Ga<sub>2</sub>Al<sub>5</sub>Sb<sub>7</sub> (R3m, rhombohedral), +2% (0001) biaxial strain by DFT-r2SCAN → hole effective mass (harmonic mean over directions) 0.150 m_e, energy relative to the unstrained structure 8.712 meV/atom, average in-plane stress (tensile positive) 2.317 GPa
Ba2UCuO6 (I4/m) by Hartree-Fock → net magnetization 0.1 μB/atom
Cu3Pd3In2SnSb (Pm), +1.5% biaxial strain in the (001) plane by BEEF-vdW → calculated band gap 0.0 eV
InAl<sub>5</sub>As<sub>4</sub>P<sub>2</sub> (P3m1, trigonal), at a pressure of 6 GPa by TM → calculated smallest valence-to-conduction band gap at the same k-point 2.037 eV
LuBiO<sub>4</sub> (P2<sub>1</sub>/c, monoclinic), +0.5% uniaxial strain parallel to [001] by PBE0 → calculated band gap 3.1 eV
La<sub>3</sub>FeAl<sub>2</sub>O<sub>9</sub> (Cmmm, orthorhombic), +1.6% uniaxial strain parallel to [010] by AM05+U → net magnetization 0.3 μB/atom
HfTaMn<sub>2</sub> (Fm-3m, cubic) by PBEsol+DMFT → largest lasting magnetic moment of any d shell in the paramagnetic regime 0.278 μB, largest instantaneous d-shell magnetic moment 1.836 μB, effective mass enhancement 1.330
La<sub>2</sub>Hf<sub>2</sub>O<sub>7</sub> (C2/m, monoclinic) by DFT-PBEsol → calculated band gap 4.1 eV [observed: La2Hf2O7 (Fd-3m): band gap = 5.6 eV (film, photoconductivity)]
Lu<sub>2</sub>S<sub>2</sub>Te (Immm, orthorhombic) by DFT-PBEsol → total (electronic + ionic) dielectric constant 16
InGaS3 (P61), -1% biaxial strain in the (0001) plane by DFT-PBEsol → energy relative to the unstrained structure 1.148 meV/atom, average in-plane stress (tensile positive) -0.642 GPa
HfSiC<sub>2</sub> (Pmm2, orthorhombic) by DFT-PBEsol → calculated band gap 0.0 eV
CsAuHgO<sub>2</sub> (Cmme, orthorhombic) by DFT-PBEsol (remark: doubtful) → average ε<sub>∞</sub> 5.493, zero-frequency electronic refractive index (directional average) 2.344
Fe2As2N3Br3 (P1), on the lattice of Fe2P2N3Br3 by DFT (LDA) → calculated band gap 0.3 eV
GaAlPSb (P3m1, trigonal), +1.12% shear deformation between [0001] and [11-20] by DFT-r2SCAN → energy relative to the unstrained structure 0.301 meV/atom, shear stress 0.350 GPa
RuSn<sub>4</sub> (P3<sub>1</sub>21, trigonal) by optB88-vdW → calculated band gap 0.0 eV
CaPb<sub>2</sub>Te<sub>3</sub> (Immm, orthorhombic), +1% uniaxial strain parallel to [010] by DFT-r2SCAN → length of lattice vector a 4.587 angstrom, b 6.558 angstrom, c lattice constant 13.80 angstrom, calculated density 6.697 g/cm³, average nearest-neighbor distance 3.231 angstrom, minimum first-shell distance around Ca 3.210 angstrom
GaInAs2 (Pmc21) by HSE12s → atomic volume 25 Å3/atom
CoCu (Amm2, orthorhombic) by PET-OMat-S (machine-learned potential) → minimum optical phonon frequency ω<sub>min</sub> at the Γ point (imaginary modes negative) 92.44 cm^-1
Ti<sub>4</sub>RuAlC<sub>2</sub> (P-6m2, hexagonal) by PET-OMat-S (machine-learned potential) → elastic modulus C<sub>44</sub> 39.16 GPa, ν<sub>H</sub> 0.314, longitudinal sound speed in the polycrystalline material 6.872 km/s, isotropic aggregate V<sub>S</sub> 3.579 km/s, Debye temperature from elastic constants 502.4 K
SrCo<sub>2</sub>O<sub>3</sub> (Cmmm, orthorhombic) by DFT-HSE06 (remark: doubtful) → calculated band gap 1.9 eV
Pt<sub>2</sub>CoAl<sub>2</sub> (I4/mmm, tetragonal) by r²SCAN+rVV10 → density of states N(E) averaged over approximately E<sub>F</sub> ± 0.2 eV 0.418 states/eV per atom, spin polarization near E<sub>F</sub> -36.94 %, maximum spin magnetic moment on a single atom 1.955 μB
Cd<sub>4</sub>Sn<sub>2</sub>SeTe<sub>5</sub> (P3m1, trigonal) by MACE-MPA-0 (machine-learned potential) (remark: without LO-TO splitting) → highest phonon wavenumber at q = 0 (without LO–TO splitting) 126 cm^-1
stannite Cu<sub>2</sub>ZnSiTe<sub>4</sub> (I-42m, tetragonal) by DFT-HSE06 → calculated smallest valence-to-conduction band gap at the same k-point 1.175 eV [observed: band gap = 1.47 eV (tetragonal)]
CFN (I4mm) by SevenNet-0+D3(BJ) (machine-learned potential) (remark: without LO-TO splitting) → highest phonon wavenumber at q = 0 (without LO–TO splitting) 2453 cm^-1
PuAl<sub>3</sub> (Pm-3m, cubic) by DFT-PBEsol (remark: not the ground state) → calculated density 7.156 g/cm³, average nearest-neighbor distance 2.987 angstrom, length of lattice vector a 4.225 angstrom, mean distance d<sub>avg</sub> of the 12 nearest atoms from the Al site 2.987 angstrom [observed: density = 6.862 g/cm³ (cubic, form stable above 1483 K, X-ray density), a = 4.262 Å (Cu3Au type)]
Cd4ZnSTeSe3 (C2), +0.8% uniaxial strain along [010] by DFT-PBEsol → atomic volume 27 Å3/atom
Mn<sub>6</sub>Te<sub>5</sub>S (R3, rhombohedral), uniaxial [11-20] strain of +1.6%, laterally clamped by DFT-HSE06 → calculated smallest valence-to-conduction band gap at the same k-point 1.696 eV, maximum spin magnetic moment on a single atom 4.564 μB, energy relative to the unstrained structure 1.661 meV/atom, σ (uniaxial, tension positive) 1.379 GPa
NbMoS<sub>4</sub>, 2D slab, biaxial strain ε<sub>∥</sub> = +2% by DFT (LDA) → work function 6.3 eV
V<sub>4</sub>Pd<sub>4</sub>AgAu<sub>3</sub> (C2, monoclinic), -0.5% (001) biaxial strain by DFT-r2SCAN (remark: doubtful) → atomic volume 15 Å3/atom
Sc3SbIn2F14 (Imm2), at 15 GPa by DFT-r2SCAN → m<sub>e</sub>* 2.77 m_e
Mg2Hg3Zn2Se7 (R3m) by DFT-r2SCAN → m<sub>e</sub>* 0.07 m_e
CaTiO3 (P4/mbm) by DFT-PBEsol → heat of formation -3.3 eV atom⁻¹ [observed: CaTiO3 (Pnma): formation enthalpy = -3.4422 eV/atom (298 K)]